Simulation summary

Within LDA, an ultrathin sheet of PdTa$_2$S$_3$Se$_3$ in Cm (2-layer-thick film) is found to have a near-Fermi-level density of states (DOS, window half-width ≈ 0.2 eV) of 0.151 states/eV per atom. Zr substituting for Sc (site 2 of 2) in Sc2GaAlO6 in R3 (1 in 8) was studied in PBEsol, where its cell spin magnetic moment equals 0.997 Bohr magnetons and its maximum atom-resolved spin moment equals 0.249 Bohr magnetons. Within PET-OMat-S+D3(BJ) (machine-learned potential), ordered Cd$_{0.4}$Zn$_{0.6}$S$_{0.8}$Se$_{0.2}$ in R3m (remark: without LO-TO splitting) is found to have a highest Γ-point phonon frequency of 335 cm-1. Within PW91, an indium atom occupying a silicon lattice site (next to 4 Ge) in ordered Si$_{0.5}$Ge$_{0.5}$ in P-6m2 (In doping level: 25%) (remark: doubtful) is found to have a cell spin magnetic moment of 0.182 Bohr magnetons and a maximum atom-resolved spin moment of 0.064 Bohr magnetons. LuYIr6B2C2 in P-6m2 was studied in SCAN (remark: doubtful: it includes the strain energy of another functional's geometry), where its E$_{form}$ equals -0.3 eV per atom. A sheet of In3GaSe3S in Cm (1 layer) was studied in r2SCAN+D4 (remark: doubtful), where its conduction band minimum below the vacuum level equals 4.1 eV. SnPbSi$_3$Ge$_5$ in Cm was studied in PET-OMat-S (machine-learned potential), where its G$_{VRH}$ equals 34.64 GPa, its Young's modulus (Voigt–Reuss–Hill average) equals 85.99 GPa, its highest zone-center phonon frequency of the computed cell equals 370.1 cm-1, its ΔH$_{mix}$ relative to Sn$_2$Si$_3$Ge$_5$ (Cm) and Pb$_2$Si$_3$Ge$_5$ (Cm) equals 1.096 meV atom⁻¹, its ν (Hill average) equals 0.241 and its speed of sound (longitudinal, polycrystalline) equals 4.479 km/s. Within PBEsol, CsKSiF6 in F-43m is found to have a G$_{VRH}$ of 8.67 GPa, a Young's modulus (Voigt–Reuss–Hill average) of 22.72 GPa, a highest zone-center phonon frequency of the computed cell of 716.9 cm-1, a ΔH$_{mix}$ relative to Cs$_2$SiF$_6$ (Fm-3m) and K$_2$SiF$_6$ (Fm-3m) of 17.31 meV atom⁻¹ and a speed of sound (longitudinal, polycrystalline) of 3.080 km/s.